gaseous RhCp(thf), name: (cyclopentadienyl)(tetrahydrofuran)rhodium by PBE0-D3(BJ)//ωB97X-D3(BJ) (remark: not checked against measurements; a ground state's spin is unsure) -> AEA to a weakly bound anionic complex of fragments 0.16 eV, vertical detachment energy of the anion (weakly bound fragments) 0.88 eV
gaseous FCN, name: cyanogen fluoride by PBE0-D3(BJ)//ωB97X-D3(BJ) (remark: this method's mean absolute error is over its lab check's limit) -> electron affinity (adiabatic) 0.37 eV
gaseous SiMeF2, name: difluoro(methyl)silicon by r²SCAN-D4//ωB97X-D3(BJ) (remark: this method's mean absolute error is over its lab check's limit) -> electron affinity (adiabatic) 1.39 eV
gaseous In(OH), name: hydroxoindium by B2GP-PLYP-D3(BJ)//ωB97X-D3(BJ) (remark: not checked against measurements; more diffuse functions might bind the anion more) -> electron affinity (adiabatic) 0.03 eV, vertical detachment energy (VDE) of the anion 0.09 eV
gaseous (CH3)2CCHCCH2 by ωB97M-V//ωB97X-D3(BJ) (remark: not checked against measurements) -> electron affinity (adiabatic) 0.54 eV
gaseous Mo(EtCp)(CO)2(NO), name: dicarbonyl(ethylcyclopentadienyl)(nitrosyl)molybdenum by B2GP-PLYP-D3(BJ)//ωB97X-D3(BJ) (remark: not checked against measurements; spin-contaminated) -> electron affinity (adiabatic) 0.24 eV, vertical detachment energy (VDE) of the anion 1.02 eV
gaseous InEt, name: ethylindium by CCSD(T)//ωB97X-D3(BJ) (remark: not checked against measurements; more diffuse functions might bind the anion more) -> electron affinity (adiabatic) 0.21 eV, vertical detachment energy (VDE) of the anion 0.20 eV
gaseous AlMe2(iBu), name: isobutyldimethylaluminium by CCSD(T)//ωB97X-D3(BJ) (remark: not checked against measurements; the ion is at best metastable) -> electron affinity (adiabatic) 0.04 eV, vertical detachment energy (VDE) of the anion 0.72 eV
gaseous WF4(OH), name: tetrafluoro(hydroxo)tungsten by ωB97M-V//ωB97X-D3(BJ) (remark: not checked against measurements; a ground state's spin is unsure) -> electron affinity (adiabatic) 1.94 eV, vertical detachment energy (VDE) of the anion 2.68 eV
gaseous SiCl(OMe)3, name: chlorotrimethoxysilane by ωB97M-V//ωB97X-D3(BJ) (remark: not checked against measurements; the ion is at best metastable) -> electron affinity (adiabatic) -0.79 eV, vertical detachment energy (VDE) of the anion 1.94 eV
gaseous Ru(CO)4(PMe3), name: tetracarbonyl(trimethylphosphine)ruthenium by ωB97M-V//ωB97X-D3(BJ) (remark: not checked against measurements; the ion is at best metastable; a dipole-bound anion wouldn't show in this basis) -> electron affinity (adiabatic) -0.08 eV
gaseous CF3CF2CH2O by ωB97M-V//ωB97X-D3(BJ) (remark: not checked against measurements) -> electron affinity (adiabatic) 2.61 eV
gaseous Cu(acac), name: (acetylacetonato)copper by r²SCAN-D4//ωB97X-D3(BJ) (remark: not checked against measurements) -> electron affinity (adiabatic) 0.51 eV, vertical detachment energy (VDE) of the anion 1.13 eV
gaseous WI, name: tungsten monoiodide by r²SCAN-D4//ωB97X-D3(BJ) (remark: not checked against measurements; includes a large, rough spin-orbit shift; a ground state's spin is unsure) -> electron affinity (adiabatic) 1.41 eV
gaseous SiF3(NHtBu), name: (tert-butylamino)trifluorosilane by PBE0-D3(BJ)//ωB97X-D3(BJ) (remark: not checked against measurements; the ion is at best metastable; a dipole-bound anion wouldn't show in this basis) -> electron affinity (adiabatic) -0.73 eV
gaseous Ta(NEt2)3, name: tris(diethylamido)tantalum by ωB97M-V//ωB97X-D3(BJ) (remark: not checked against measurements; more diffuse functions might bind the anion more; the ion is at best metastable) -> electron affinity (adiabatic) -0.14 eV
gaseous IrOBr, name: bromooxoiridium by ωB97M-V//ωB97X-D3(BJ) (remark: not checked against measurements; a ground state's spin is unsure) -> electron affinity (adiabatic) 2.73 eV
gaseous AsI2, name: arsenic diiodide by CCSD(T)//ωB97X-D3(BJ) (remark: not checked against measurements; a ground state's spin is unsure) -> electron affinity (adiabatic) 2.13 eV
gaseous AlMeI2, name: diiodo(methyl)aluminium by ωB97M-V//ωB97X-D3(BJ) (remark: not checked against measurements) -> electron affinity (adiabatic) 1.12 eV, vertical detachment energy (VDE) of the anion 2.08 eV
gaseous TeCl, name: tellurium monochloride by ωB97M-V//ωB97X-D3(BJ) -> electron affinity (adiabatic) 2.30 eV
gaseous CH3CH(CH)CH3 by ωB97M-V//ωB97X-D3(BJ) (remark: not checked against measurements) -> electron affinity (adiabatic) 0.63 eV
gaseous Mn(O2CH)2, name: bis(formato)manganese by r²SCAN-D4//ωB97X-D3(BJ) (remark: not checked against measurements; a ground state's spin is unsure) -> electron affinity (adiabatic) 0.65 eV, vertical detachment energy (VDE) of the anion 1.77 eV
gaseous Sn(OH)(dmap), name: (1-dimethylamino-2-propoxo)(hydroxo)tin by r²SCAN-D4//ωB97X-D3(BJ) (remark: not checked against measurements; the ion is at best metastable; a dipole-bound anion wouldn't show in this basis) -> adiabatic electron affinity EA_ad (anion undergoes rearrangement) 0.08 eV
gaseous GeH3(SiH3), name: (silyl)germane by CCSD(T)//ωB97X-D3(BJ) (remark: not checked against measurements; the ion is at best metastable) -> electron affinity (adiabatic) -0.47 eV, vertical detachment energy (VDE) of the anion 0.84 eV
gaseous HfH(iPr)2, name: hydridodiisopropylhafnium by ωB97M-V//ωB97X-D3(BJ) (remark: not checked against measurements) -> electron affinity (adiabatic) 0.39 eV
gaseous Me2SO2, name: dimethyl sulfone by ωB97M-V//ωB97X-D3(BJ) (remark: not checked against measurements; the ion is at best metastable; a dipole-bound anion wouldn't show in this basis) -> AEA to a weakly bound anionic complex of fragments -0.41 eV
gaseous NbBr2, name: niobium dibromide by B2GP-PLYP-D3(BJ)//ωB97X-D3(BJ) (remark: not checked against measurements; a ground state's spin is unsure) -> electron affinity (adiabatic) 1.57 eV, vertical detachment energy (VDE) of the anion 1.79 eV
gaseous Si(allyl)H2, name: (allyl)dihydridosilicon by ωB97M-V//ωB97X-D3(BJ) (remark: not checked against measurements) -> adiabatic electron affinity EA_ad (anion undergoes rearrangement) 1.44 eV
gaseous SiMe(OMe), name: methoxo(methyl)silicon by PBE0-D3(BJ)//ωB97X-D3(BJ) (remark: not checked against measurements; more diffuse functions might bind the anion more; the ion is at best metastable) -> electron affinity (adiabatic) 0.22 eV, vertical detachment energy (VDE) of the anion 0.37 eV
gaseous ZnH(OtBu), name: (tert-butoxo)hydridozinc by r²SCAN-D4//ωB97X-D3(BJ) (remark: not checked against measurements; the ion is at best metastable) -> electron affinity (adiabatic) 0.01 eV, vertical detachment energy (VDE) of the anion 1.18 eV
gaseous Hf(OH), name: hydroxohafnium by PBE0-D3(BJ)//ωB97X-D3(BJ) (remark: not checked against measurements; more diffuse functions might bind the anion more; the ion is at best metastable) -> electron affinity (adiabatic) 0.08 eV
gaseous GaMe3(PH3), name: trimethyl(phosphine)gallium by B2GP-PLYP-D3(BJ)//ωB97X-D3(BJ) (remark: not checked against measurements; the ion is at best metastable; a dipole-bound anion wouldn't show in this basis) -> electron affinity (adiabatic) -0.30 eV